Computed values

## ZrTa$_{2}$Fe$_{3}$ (space group P4/mmm), no spin
r2SCAN meta-GGA results
density of states within about 0.4 eV of the Fermi level: 0.912 states/eV per atom
energy relative to the ferromagnetic start: 249.1 meV per Fe atom

## SrCa$_{3}$MgIn$_{3}$ (space group R3m), R3m order with 25% unlike pairs
DFT (PBEsol) results
density of states within about 0.4 eV of the Fermi level: 0.541 states/eV per atom
energy relative to the R3m order with 50% unlike pairs: 3.893 meV/atom

## WMo2TaO8 (space group P2/m), +2.25% shear strain between [100] and [001]
OFR2 results
density of states within about 0.4 eV of the Fermi level: 0.431 states/eV per atom

## IrRuNi$_{4}$Al$_{6}$ (space group I4mm)
optB88-vdW results
density of states within about 0.4 eV of the Fermi level: 0.408 states/eV per atom

## NbSn$_{2}$PtTe$_{7}$Se (space group Pm)
MS1 results
density of states within about 0.4 eV of the Fermi level: 0.514 states/eV per atom

## Sn$_{4}$Ta$_{4}$TeSe$_{3}$ (space group I4mm), +2% biaxial strain in the (001) plane, other dimensions held
HSE06+D3(BJ) results
density of states within about 0.4 eV of the Fermi level: 0.335 states/eV per atom
mean in-plane stress, positive in tension: 3.548 GPa

## CuGa$_{4}$MnSe$_{8}$ (space group R3m), +4.5% biaxial strain in the (0001) plane, other dimensions held
HSE06 hybrid DFT results
density of states within about 0.4 eV of the Fermi level: 0.150 states/eV per atom
spin polarisation near the Fermi level: 88.45 %
largest spin moment on one atom: 4.399 μB
energy relative to the unstrained cell: 40.21 meV/atom
mean in-plane stress, positive in tension: 5.942 GPa

## Fe$_{3}$Co$_{2}$Pt$_{4}$Ni$_{3}$ (space group P2/m)
EV93 results
density of states within about 0.4 eV of the Fermi level: 0.684 states/eV per atom
spin polarisation near the Fermi level: -44.92 %
largest spin moment on one atom: 3.040 μB

## TaNbMn (space group Imma), no spin
BEEF-vdW results
density of states within about 0.4 eV of the Fermi level: 1.062 states/eV per atom

## BaSn6 (space group Cmcm)
r2SCAN meta-GGA results
density of states within about 0.4 eV of the Fermi level: 0.301 states/eV per atom

## W$_{3}$VS$_{8}$ (space group P-6m2)
rev-vdW-DF2 results
density of states within about 0.4 eV of the Fermi level: 0.177 states/eV per atom
spin polarisation near the Fermi level: -14.48 %
largest spin moment on one atom: 0.643 μB

## IrIn$_{2}$BiO$_{8}$ (space group Cmmm), +1.6% biaxial strain in the (001) plane
DFT (PBEsol) results
density of states within about 0.4 eV of the Fermi level: 0.285 states/eV per atom
spin polarisation near the Fermi level: 10.51 %
largest spin moment on one atom: 0.812 μB
energy relative to the unstrained cell: 4.585 meV/atom
mean in-plane stress, positive in tension: 3.906 GPa